optB88-vdW gives cubic Ni3 Zn1 (Pm-3m) a magnetic moment of 0.31 μB per atom.
GW (G₀W₀@PBE) gives cubic Ca1 Ge1 Mg1 (F-43m) (under biaxial strain of -3% in the (111) plane, other dimensions fixed) a computed energy gap of 1.04 eV.
LDA predicts that Mo3WTe8 (Imm2) (remark: doubtful: it includes the strain energy of another functional's geometry) has a formation enthalpy of -0.18 eV/atom.
PET-OMAD-S (machine-learned potential) gives In3Sb (Pmm2) (-1.2% biaxial strain in the (100) plane) (remark: doubtful: it relaxed to a cell whose proportions differ from the given one's by over 8%) a strain energy E_s of 0.978 meV atom⁻¹ and a mean in-plane stress σ_∥ (positive = tensile) of -0.505 GPa.
GGA-PBEsol gives trigonal ordered ZrS1.75Se0.25 (P3m1) (remark: doubtful: the gap is so narrow that the bands may be inverted) a direction-averaged hole mass m_h (harmonic mean) of 0.291 m₀.
BLYP+D3 gives PbZnSeTe (Pmm2) a min. optical phonon freq. at Γ (imag. as negative) of -75.00 cm-1.
r²SCAN gives trigonal Mg1 O3 Zn2 (P3m1) (under biaxial strain of -0.75% in the (0001) plane) an ε_zz (z normal to the (0001) plane) of 0.764 %.
rev-vdW-DF2 predicts that monoclinic Pt1 S4 Sn1 (P2/m) (remark: doubtful: it includes the strain energy of another functional's geometry) has a formation enthalpy of -0.53 eV/atom.
GGA-PBE gives trigonal C3 Ge1 Si3 Sn1 (P3m1) (-1.6% uniaxial deformation along [11-20]) a volume of 14.2 Å3/atom.
PET-OMat-S (machine-learned potential) gives CoPd (P3m1) (+2.4% uniaxial strain along [0001], other dimensions held) a strain energy E_s of 6.661 meV atom⁻¹ and a uniaxial stress (+ tensile, − compressive) of 6.472 GPa.
SCAN gives monoclinic In1 O3 Sc1 (C2/m) (remark: doubtful: it includes the strain energy of another functional's geometry) a formation enthalpy of -2.81 eV/atom.
GGA-PBEsol predicts that orthorhombic Al2 Co1 La1 (Cmmm) (under biaxial strain of +3% in the (001) plane) has an average DOS within approximately ±0.2 eV of the Fermi level of 0.900 states/eV per atom, a strain energy E_s of 9.262 meV atom⁻¹ and a mean in-plane stress σ_∥ (positive = tensile) of 2.511 GPa.
GGA-PBEsol predicts that orthorhombic ordered Sc0.8In0.2N (Immm) has a computed lowest direct band-gap energy E_dir of 0.735 eV.
PET-OMat-S (machine-learned potential) gives cubic Co2 Hg1 Ti1 (Fm-3m) a bulk elastic modulus of 155 GPa.
MACE-MPA-0 (machine-learned potential) predicts that cubic SrZrO3 (at 4.5 gigapascals) has an isotropic aggregate V_P of 7.559 km/s, an aggregate shear-wave velocity V_S of 4.216 km/s and a θ_D from elastic constants of 574.6 K.
non-SCC DFTB+LJ (tight binding) predicts that C5Si (P3m1) (+1.5% biaxial strain in the (0001) plane) has a volume of 8.0 Å3/atom.
PBE+D3 gives rhombohedral Li1 Sb1 Te2 (R-3m) a min. optical phonon freq. at Γ (imag. as negative) of 55.06 cm-1.
GGA-PBE predicts that monoclinic ordered Ga0.5Al1.5O3 (Cm) (under biaxial strain of -1% in the (100) plane) has an electron band mass of 0.35 m₀.
r²SCAN predicts that tetragonal Bi3 K5 Sr2 (I4/mmm) (remark: doubtful) has a direction-averaged hole mass m_h (harmonic mean) of 0.452 m₀.
PBEsol+U predicts that trigonal Bi1 Cl1 Mn2 (P3m1) (at 3 gigapascals) has a maximum local spin moment of 4.314 μ_B.
vdW-DF-cx predicts that a nanosheet of Sb1 Sc1 Se1 Te2 (remark: doubtful) has an electron affinity χ of 4.70 eV.
GGA-PBE gives AgCuCl2 (P4/mmm) a volume of 19.7 Å3/atom.
Stillinger-Weber (force field) predicts that HgCd3S2Se2 (P3m1) (+2% biaxial strain in the (0001) plane) has a strain energy E_s of 7.629 meV atom⁻¹ and a mean in-plane stress σ_∥ (positive = tensile) of 2.271 GPa.
GGA-PBEsol predicts that tetragonal Ag1 B2 Na1 Te4 (I422) has a formation enthalpy of 0.10 eV/atom.
GW (G₀W₀@PBE) predicts that orthorhombic ordered W0.25Mo0.75Se2 (Pmm2) has a computed energy gap of 1.16 eV.
SCAN predicts that hexagonal Mo1 N2 Zr1 (P-6m2) (+1% uniaxial deformation along [1-100]) has an average DOS within approximately ±0.2 eV of the Fermi level of 0.458 states/eV per atom and a mean Fermi speed of 2.674 10⁵ m/s.
MACE-MPA-0 (machine-learned potential) gives tetragonal Ge1 O4 W1 (P4/mmm) (remark: without LO-TO splitting) an ω_max(Γ) of 552 cm-1.
PBE0@PBE gives a nanosheet of Ge1 S1 (lattice parameters set to GeSe values) an ionisation energy of 6.11 eV.
RPBE predicts that Au2CuSn3 (R-3c) (at 3 GPa) (remark: doubtful: the average over energy may be far from the value at the Fermi level itself, and can even change the other way) has an average DOS within approximately ±0.4 eV of the Fermi level of 0.335 states/eV per atom.
As measured, LiCl (Fm-3m) has a band gap of 9.5 eV (approximate, exciton absorption not clearly separated, optical absorption). HSE predicts that rocksalt LiCl (Fm-3m) has a computed lowest direct band-gap energy E_dir of 7.867 eV.
MACE-MPA-0 (machine-learned potential) predicts that orthorhombic Co8 Ni1 Ta1 W2 (Pmm2) has a Hill-averaged shear modulus G_H of 137.3 GPa, an aggregate Young's modulus Y (VRH) of 348.6 GPa, a ν_H of 0.269, an isotropic aggregate V_P of 5.874 km/s, an aggregate shear-wave velocity V_S of 3.301 km/s and a θ_D from elastic constants of 479.7 K.
PBE+U gives tetragonal Eu1 Li1 Pd1 Si2 (P4/nmm) a formation enthalpy of -0.48 eV/atom.